Simulation summary

Crystal & Symmetry & Functional & Result \\
\hline
Th4C3P & Pm-3m & DFT (PBEsol) & ρ 10.13 g/cm^3; D(E$_{F}$) 0.50 per eV per atom \\
Ta$_{6}$CuGe & No. 200 & r2SCAN meta-GGA & ρ 15.07 g/cm^3; energy relative to the most stable decomposition products 183 meV atom⁻¹; cohesive energy 6.95 eV atom⁻¹; D(E$_{F}$) 1.12 per eV per atom \\
RbAlSi2O6 & C2221 & DFT (PBEsol) & ρ 2.82 g/cm^3 \\
CaPdAg & No. 62 & r2SCAN meta-GGA & ρ 6.67 g/cm^3; energy relative to the most stable decomposition products 34 meV atom⁻¹; cohesive energy 3.50 eV atom⁻¹; D(E$_{F}$) 0.32 per eV per atom \\
KNa$_{5}$H$_{5}$F & No. 59 & r2SCAN+rVV10 & ρ 1.67 g/cm^3; cohesive energy 2.31 eV atom⁻¹ \\
Ag2TaNbO6 & R3 & r2SCAN meta-GGA & ρ 7.98 g/cm^3; energy relative to the most stable decomposition products 10 meV atom⁻¹; cohesive energy 5.87 eV atom⁻¹ \\
Rb$_{2}$Bi$_{2}$Cl$_{5}$F$_{3}$ & No. 38 & r2SCAN+rVV10 & ρ 4.79 g/cm^3; energy relative to the most stable decomposition products 38 meV atom⁻¹; cohesive energy 3.41 eV atom⁻¹ \\
Zn2PbAs2 & P-3m1 & r2SCAN meta-GGA & ρ 7.31 g/cm^3; D(E$_{F}$) 0.05 per eV per atom \\
PrAcO$_{2}$Te & No. 59 & r2SCAN meta-GGA & ρ 7.52 g/cm^3; energy relative to the most stable decomposition products 7 meV atom⁻¹ \\
Na2Li3AuO4 & C2/m & r2SCAN+rVV10 & ρ 4.68 g/cm^3; energy relative to the most stable decomposition products 25 meV atom⁻¹; cohesive energy 3.74 eV atom⁻¹ \\
Th$_{2}$(CN$_{2}$)N$_{2}$ & No. 164 & r2SCAN meta-GGA & ρ 7.70 g/cm^3; cohesive energy 6.99 eV atom⁻¹ \\
ReSnAs & No. 12 & r2SCAN+rVV10 & ρ 11.67 g/cm^3; energy relative to the most stable decomposition products 110 meV atom⁻¹; cohesive energy 4.83 eV atom⁻¹; D(E$_{F}$) 0.05 per eV per atom \\